First-principles data

## 2H-YCuO₂ (space group P6₃/mmc, #194), antimony substituting for yttrium, site fraction 1/8
revTPSS results
calculated widest gap in the density of states around EF: 2.267 eV
calculated highest occupied to lowest unoccupied eigenvalue gap: 2.267 eV
experimental value: undoped YCuO2 (phase not stated): optical gap = 3.5 eV

## ZnAl4GeN6 (space group Cm), P substituting for N (site 4 of 4), 1 in 18
rVV10 results
calculated widest gap in the density of states around EF: 2.226 eV
calculated highest occupied to lowest unoccupied eigenvalue gap: 2.226 eV

## Ba2 Nb2 O7 (space group C2/m, #12)
HSE results
calculated widest gap in the density of states around EF: 5.847 eV
calculated highest occupied to lowest unoccupied eigenvalue gap: 5.847 eV

## stannite-type CuMn₂InSe₄ (space group I-42m, #121), chromium substituting for manganese, site fraction 1/8
r2SCAN+rVV10 results
calculated widest gap in the density of states around EF: 0.335 eV
calculated highest occupied to lowest unoccupied eigenvalue gap: 0.305 eV

## Hg2 Mo2 O7 (space group P-1, #2), tantalum substituting for molybdenum (site 1 of 2), site fraction 1/8
HSE results
calculated widest gap in the density of states around EF: 2.426 eV
calculated highest occupied to lowest unoccupied eigenvalue gap: 0.000 eV

## Br2 Cs2 O1 Rb2 (space group I4/mmm, #139)
HSE results
calculated widest gap in the density of states around EF: 2.127 eV
calculated highest occupied to lowest unoccupied eigenvalue gap: 2.127 eV

## Ga8 S2 Se3 Te3 (space group Cm, #8), neutral missing sulfur atom (site 1 of 2), supercell of 32 atoms
HSE06+D3(BJ) results
calculated widest gap in the density of states around EF: 1.162 eV
calculated highest occupied to lowest unoccupied eigenvalue gap: 1.162 eV

## Ca2NCl (space group P63/mmc), neutral Cl vacancy, 32-atom cell
HSE results
calculated widest gap in the density of states around EF: 0.964 eV
calculated highest occupied to lowest unoccupied eigenvalue gap: 0.867 eV
total spin magnetic moment of the cell: 1 Bohr magnetons
maximum local spin moment: 0.016 Bohr magnetons